- CdZnS₂ (I4̄2d), electrons: r2SCAN + spin-orbit coupling maximum S²σ/τ at 300 K 1.7 ×10¹⁰ W/(m K² s), maximum S²σ/τ at 600 K 4.6 ×10¹⁰ W/(m K² s), maximum S²σ/τ at 900 K 8.3 ×10¹⁰ W/(m K² s)
- zircon-type ScVO4 (I41/amd): r²SCAN mean linear expansion coefficient α at 100 K 2.3 ppm/K, mean linear expansion coefficient α at 200 K 4.6 ppm/K, mean linear expansion coefficient α at 300 K 5.7 ppm/K, mean linear expansion coefficient α at 400 K 6.3 ppm/K, mean linear expansion coefficient α at 500 K 6.7 ppm/K, mean linear expansion coefficient α at 700 K 7.1 ppm/K; vs lab value: linear thermal expansion coefficient = 12.95 10⁻⁶/K (zircon, along c, 293 to 1473 K, high-temperature XRD)
- potassium copper phosphate (Cmce), at a temperature of 300 K: r²SCAN cubic anharmonicity of the forces at classical thermal amplitudes as a percentage of the harmonic term 15, percent 4-phonon contribution to τ⁻¹ of heat-carrying phonons 17, percentage of κ_lat carried by phonon coherences 13
- graphite (carbon) (P6₃/mmc): r2SCAN+rVV10 (s11 + s12) at T = 0 K 0.79 1/TPa, elastic compliance S13 at 0 K 0.09 1/TPa, elastic compliance S33 at 0 K 25.5 1/TPa
- La₃O₃S (R3̄), at a temperature of 600 K: r²SCAN cutoff frequency for 50% of the phonon heat transport in 100 nm grains 62 cm^-1, cutoff frequency for 90% of the phonon heat transport in 100 nm grains 125 cm^-1
- BaSrZnS₃ (Pnma), at a temperature of 600 K: r2SCAN+rVV10 50% thermal conductivity accumulation frequency 45 cm^-1, 90% thermal conductivity accumulation frequency 113 cm^-1
- CdSiN₂ (I4̄2d): r²SCAN max. longitudinal piezo coefficient e 0.65 C m⁻², highest longitudinal piezoelectric charge constant d 2.5 pC/N, largest shear piezoelectric strain coefficient 4.6 pC/N, absolute value of the hydrostatic piezoelectric charge coefficient 0.0 pC/N, maximum g33 over all directions 25.3 mV m/N, maximum k_t² 1.2 %
- CuScSeS (C2/m): r2SCAN + spin-orbit coupling (remark: The undoped crystal's own electrons and holes change the coefficient by 10 μV/K or more up to 10¹⁸ per cm³ at 900 K, and the second set's often at heavier doping and lower temperature too. Those values hang on the gap, and on giving electrons and holes the same relaxation time. r2SCAN usually makes a gap too narrow. HSE06 gives these bands a gap of 1.63 eV) thermopower S (undoped, best-conducting direction, 600 K) 395 μV/K, thermopower S (undoped, best-conducting direction, 900 K) 186 μV/K, thermopower S at 600 K (undoped, direction of second-highest electrical conductivity) -106 μV/K, thermopower S at 900 K (undoped, direction of second-highest electrical conductivity) -111 μV/K, S (undoped, third-best conducting axis, 600 K) 447 μV/K, S (undoped, third-best conducting axis, 900 K) 389 μV/K
- Fe₂AlB₂ (Cmmm), at a temperature of 300 K: r²SCAN 50% thermal conductivity accumulation frequency 163 cm^-1, 90% thermal conductivity accumulation frequency 255 cm^-1
- FeGeS (P2₁/c): r2SCAN + spin-orbit coupling (remark: The undoped crystal's own electrons and holes change the coefficient by 10 μV/K or more up to 10¹⁹ per cm³ at 600 K and up to 10²⁰ at 900 K, and the second set's often at heavier doping and lower temperature too. Those values, of which some even have their sign reversed, hang on the gap, and on giving electrons and holes the same relaxation time. r2SCAN usually makes a gap too narrow) S (undoped, third-best conducting axis, 300 K) 182 μV/K, S (undoped, third-best conducting axis, 600 K) 102 μV/K, S (undoped, third-best conducting axis, 900 K) 73 μV/K
- Sm₃Sb₅O₁₂ (I4̄3m): r²SCAN mean Sm on-site force constant 227 N/m, mean Sb on-site force constant 309 N/m, mean O on-site force constant 180 N/m
- monoclinic AlNbO4 (C2/m): r²SCAN ε_inf 3.90, lattice contribution to the static dielectric constant 8.52, refractive index n 1.97, refractive index anisotropy (Δn) 0.120, sub-bandgap reflectance 0.107, electronic polarizability αe 8.28 Å³ per formula unit
- CsHSeO4 (P21/c): HSE06 ε_inf 2.38, refractive index n 1.54, refractive index anisotropy (Δn) 0.039, sub-bandgap reflectance 0.045, electronic polarizability αe 9.29 Å³ per formula unit
- BaSrMgP2 (Cmc21), holes: r2SCAN + spin-orbit coupling S (900 K, doping 1e+18 cm⁻³) 686 μV/K, S (900 K, doping 1e+19 cm⁻³) 490 μV/K, S (900 K, doping 1e+20 cm⁻³) 298 μV/K, S (900 K, doping 1e+21 cm⁻³) 139 μV/K
- ScTiCu₄In₂ (P4/mmm): r²SCAN resistivity at 300 K with current parallel to a 15 micro-ohm cm, ρ (I ∥ c) at 300 K 15 micro-ohm cm
- Mg₂TiTa₂N₆ (C2/m), electrons: HSE06 + spin-orbit coupling S (600 K, doping 1e+18 cm⁻³) -578 μV/K, S (600 K, doping 1e+19 cm⁻³) -383 μV/K, S (600 K, doping 1e+20 cm⁻³) -212 μV/K, S (600 K, doping 1e+21 cm⁻³) -86 μV/K